Calculated properties

Calculations on a Zr atom (bonded to 7 O at 1.99 to 2.71 Å; 6.9 Å from the defect's centre; 1.3 Å into the orthorhombic Hf0.5Zr0.5O2 from the interface) at interstitial H (charge +1; 1.0 Å into the amorphous SiO2 from the interface) in a stack of o-phase Hf<sub>0.5</sub>Zr<sub>0.5</sub>O<sub>2</sub>(100) on an amorphous SiO<sub>2</sub> layer with r2SCAN ΔSCF on HSE06 geometries (remark: atoms' shifts narrowly missed their lab check; one small model of the interface; the alloy is an ordered stand-in) yield a core-level Zr 3d binding-energy shift (relative to the same atom without the defect) of 0.13 eV. Calculations on the (V<sub>Si</sub>–F<sub>O</sub>) defect complex in zircon (ZrSiO<sub>4</sub>) (charge -3, atom: Zr with 7 O at 1.99 to 2.42 Å and 1 F at 2.23 Å, 2.2 Å from the defect) with HSE06 ΔSCF on r2SCAN geometries (remark: such values missed their lab check, which had only other elements) yield a core-level Zr 3d binding-energy shift (relative to the perfect crystal) of -1.13 eV.